Calculated properties

ordered Hf$_{0.5}$Zr$_{0.5}$O$_2$ (Pc, #7), F-Sc pair (F$_\text{O}$–Sc$_\text{Hf}$), an ordered alloy, in its lowest form at each charge
functional: HSEsol
remark: not checked against measurements
lowest principal value of the defect elastic dipole, q = -2, Fermi energy at the valence-band maximum (expansion positive): -1.6 eV
P$_2$ (principal elastic dipole components ordered P$_1$ ≤ P$_2$ ≤ P$_3$, positive = expansive), q = -2, E$_F$ = E$_{VBM}$: 8.6 eV
highest elastic dipole principal value for the defect with charge -2, Fermi level at the top of the valence band (expansion positive): 17.0 eV

corundum (aluminum oxide), Ca-Mg pair (Ca$_\text{Al}$–Mg$_\text{Al}$), in its lowest form at each charge
functional: DD-r²SCAN
remark: not checked against measurements
P$_{min}$ (q = 0), lowest principal value of the elastic dipole tensor P$_{ij}$ (P > 0 for expansion): 25.1 eV
middle principal value of the elastic dipole tensor P$_{ij}$ at q = 0 (positive = expands the crystal): 28.4 eV
highest principal component of the elastic dipole tensor, P$_{max}$ (charge state 0, positive for expansion of the host): 37.8 eV

monoclinic HfO2 (P21/c), C on O's site next to Y on Hf's site, in its lowest form at each charge
functional: DD-r²SCAN
remark: not checked against measurements
lowest principal value of the defect elastic dipole, q = +3, Fermi energy at the valence-band maximum (expansion positive): 1.0 eV
P$_2$ (principal elastic dipole components ordered P$_1$ ≤ P$_2$ ≤ P$_3$, positive = expansive), q = +3, E$_F$ = E$_{VBM}$: 13.9 eV
highest elastic dipole principal value for the defect with charge +3, Fermi level at the top of the valence band (expansion positive): 21.3 eV

bixbyite indium(III) oxide, substitutional Ag on the In site (Ag$_\text{In}$), in its lowest form at each charge
functional: HSE
remark: the supercell may bias an open shell's anisotropy; not checked against measurements
lowest principal value of the defect elastic dipole, q = -1, Fermi energy at the valence-band maximum (expansion positive): 2.3 eV
P$_2$ (principal elastic dipole components ordered P$_1$ ≤ P$_2$ ≤ P$_3$, positive = expansive), q = -1, E$_F$ = E$_{VBM}$: 5.2 eV
highest elastic dipole principal value for the defect with charge -1, Fermi level at the top of the valence band (expansion positive): 5.6 eV

hafnium silicate (I4$_1$/amd, #141), La-Y pair (La$_\text{Hf}$–Y$_\text{Hf}$), in its lowest form at each charge
functional: HSEsol
remark: the supercell may bias an open shell's anisotropy; not checked against measurements
lowest principal value of the defect elastic dipole, q = +1, Fermi energy at the valence-band maximum (expansion positive): 34.7 eV
P$_2$ (principal elastic dipole components ordered P$_1$ ≤ P$_2$ ≤ P$_3$, positive = expansive), q = +1, E$_F$ = E$_{VBM}$: 40.8 eV
highest elastic dipole principal value for the defect with charge +1, Fermi level at the top of the valence band (expansion positive): 46.9 eV

β-gallium(III) oxide, C-Ge pair (C$_\text{O}$–Ge$_\text{Ga}$), in its lowest form at each charge
functional: DD-r²SCAN
remark: not checked against measurements
lowest principal value of the defect elastic dipole, q = -1, Fermi energy at the valence-band maximum (expansion positive): 7.0 eV
P$_2$ (principal elastic dipole components ordered P$_1$ ≤ P$_2$ ≤ P$_3$, positive = expansive), q = -1, E$_F$ = E$_{VBM}$: 8.9 eV
highest elastic dipole principal value for the defect with charge -1, Fermi level at the top of the valence band (expansion positive): 11.4 eV

alpha-calcium fluoride, Na-vacancy pair (Na$_\text{Ca}$–V$_\text{F}$), in its lowest form at each charge
functional: DD-r²SCAN
remark: the supercell may bias an open shell's anisotropy; not checked against measurements
lowest principal value of the defect elastic dipole, q = +1, Fermi energy at the valence-band maximum (expansion positive): -2.5 eV
P$_2$ (principal elastic dipole components ordered P$_1$ ≤ P$_2$ ≤ P$_3$, positive = expansive), q = +1, E$_F$ = E$_{VBM}$: 1.9 eV
highest elastic dipole principal value for the defect with charge +1, Fermi level at the top of the valence band (expansion positive): 2.0 eV

cubic boron arsenide (F$\bar{4}$3m, #216), substitutional Fe on the B site (Fe$_\text{B}$), in its lowest form at each charge
functional: HSE
remark: not checked against measurements
lowest principal value of the defect elastic dipole, q = -1, Fermi energy at the valence-band maximum (expansion positive): 13.3 eV
P$_2$ (principal elastic dipole components ordered P$_1$ ≤ P$_2$ ≤ P$_3$, positive = expansive), q = -1, E$_F$ = E$_{VBM}$: 13.3 eV
highest elastic dipole principal value for the defect with charge -1, Fermi level at the top of the valence band (expansion positive): 15.2 eV